Simulation summary

r²SCAN gives Ag₂Al₅Ti (P4/nmm, No. 129) a density of 5.19 g/cm³, an energy above competing phases of 29 meV/atom, a cohesive energy of 3.76 eV/atom and a states at Fermi level of 0.18 per eV per atom. r²SCAN gives vasilite (Pd₁₆S₇) a density of 8.82 g/cm³, an energy above competing phases of -3 meV/atom, a cohesive energy of 4.07 eV/atom and a states at Fermi level of 0.68 per eV per atom. r²SCAN predicts that Zr3Ti3Mo4Te3Se7S10 (P3) has a density of 4.74 g/cm³, an energy above competing phases of 20 meV/atom, a cohesive energy of 4.78 eV/atom and a states at Fermi level of 0.10 per eV per atom. r²SCAN predicts that Zr13C8Se8 (R-3m) has a density of 6.24 g/cm³, an energy above competing phases of 55 meV/atom, a cohesive energy of 6.60 eV/atom and a states at Fermi level of 0.18 per eV per atom. r²SCAN predicts that Ba₂₄FO₃₁TcZr₃ (P4mm, No. 99) has a density of 5.56 g/cm³, an energy above competing phases of 86 meV/atom and a cohesive energy of 5.58 eV/atom. r²SCAN predicts that LaMoN₃ (R3c, No. 161) has a density of 7.00 g/cm³, an energy above competing phases of -7 meV/atom and a cohesive energy of 5.88 eV/atom. r²SCAN predicts that AlB₆Fe₇ (Amm2, No. 38) has a density of 6.24 g/cm³, an energy above competing phases of 101 meV/atom, a cohesive energy of 5.42 eV/atom and a states at Fermi level of 0.39 per eV per atom. r²SCAN+rVV10 predicts that Ba₂Cr₂LiMg₄O₂₄P₄Tl (R3, No. 146) has a density of 4.27 g/cm³, an energy above competing phases of 60 meV/atom and a cohesive energy of 5.35 eV/atom. r²SCAN+rVV10 gives KHf4Cu2Si4P2Se2F (I4/mmm) a density of 7.22 g/cm³, an energy above competing phases of 82 meV/atom, a cohesive energy of 5.42 eV/atom and a states at Fermi level of 0.15 per eV per atom. r²SCAN predicts that LaNi₈P₂ (C2/m, No. 12) has a density of 8.10 g/cm³, an energy above competing phases of 32 meV/atom, a cohesive energy of 4.84 eV/atom and a states at Fermi level of 0.59 per eV per atom. r²SCAN predicts that HgIn₂Ni₃ (P6/mmm, No. 191) has a density of 9.82 g/cm³, an energy above competing phases of 66 meV/atom, a cohesive energy of 3.29 eV/atom and a states at Fermi level of 0.54 per eV per atom. r²SCAN predicts that FeNiAs (Pm) has a density of 8.16 g/cm³, an energy above competing phases of 73 meV/atom and a states at Fermi level of 0.29 per eV per atom. r²SCAN+D4 predicts that CuI (P-3m1) has a density of 5.96 g/cm³ and an energy above competing phases of 18 meV/atom. Measurements on CuI (marshite, F-43m) find a density of 5.63 g/cm³. r²SCAN+rVV10 gives Ac₃O₃Tl (C2/m, No. 12) a density of 8.87 g/cm³, an energy above competing phases of 16 meV/atom, a cohesive energy of 5.93 eV/atom and a states at Fermi level of 0.22 per eV per atom. r²SCAN gives NiPtSi₃ (P3̄m1, No. 164) a density of 7.86 g/cm³, an energy above competing phases of 17 meV/atom, a cohesive energy of 5.33 eV/atom and a states at Fermi level of 0.25 per eV per atom. r²SCAN gives Ga₆Pt₇Y₄ (Im3̄m, No. 229) a density of 11.37 g/cm³, a cohesive energy of 5.13 eV/atom and a states at Fermi level of 0.616 per eV per atom.